First-principles data

We ran PBE0-D3(BJ)//ωB97X-D3(BJ) on the gas-phase reaction e + SiFCl2Br → SiCl2Br + F⁺ + 2e (remark: not checked against measurements) and found that its 0 K thermochemical limit for the reaction is 23.68 eV.

When a free-standing (100) film of 4 cation layers cut from θ (C2/m) Al2O3 (indexed on a 11.8 × 2.9 × 5.6 Å cell, bare) is calculated with HSE06 on r2SCAN+rVV10 geometries (remark: not checked against measurements), the surface energy (mean of both faces) is 0.7 J/m², the energy relative to the bulk α (corundum, R-3c) phase is 215.5 meV per cation, the energy of the crystal that it was cut from relative to the bulk α (corundum, R-3c) phase is 44.9 meV per cation and the abs(E_vac(top face) − E_vac(bottom face)) is 0.00 eV.

We ran r2SCAN+rVV10 on rev-vdW-DF2 geometries on one Y atom on free-standing monolayer 1H-NbS2 with two S vacancies, one in each face and as close as they can be (remark: this method missed its lab check; noisy, as this method makes the sheet falsely magnetic) and found that its E_TS − E_free atom for penetration through the sheet is -4.63 eV and its transition-state energy for passing through the sheet, relative to an adatom on the pristine sheet is 2.39 eV.

When an O atom (of a hydroxyl; neighbours Zn at 1.96 Å (which has 4 O), In at 2.20 Å (6 O), In at 2.63 Å (6 O); H at 0.997 Å; 1.0 Å from the defect) at interstitial H (charge +1; as a hydroxyl; nearest metals Zn at 2.4 Å, In at 2.5 Å, In at 2.8 Å, In at 3.0 Å and In at 3.1 Å) in amorphous In-Ga-Zn oxide (In:Ga:Zn = 5:1:3) is calculated with r2SCAN with half a core hole (remark: such values missed their lab check; a learned potential made the glass), the E_onset(with defect) − E_onset(without defect) for the same atom's O K-edge absorption is 1.95 eV and the O K-edge absorption centroid shift relative to the same atom without the defect is 1.31 eV.